PET-OMat-S (machine-learned potential) run on CuBC4N4 (space group P-43m), +2% biaxial strain in the (110) plane, other dimensions held finished: strain energy = 5.219 meV per atom, average in-plane stress (tensile positive) = 2.543 GPa
DFT-PBEsol run on AgIn8Bi2 (space group C2/m), -2.4% biaxial strain in the (100) plane (remark: doubtful) finished: strain energy = 1.974 meV per atom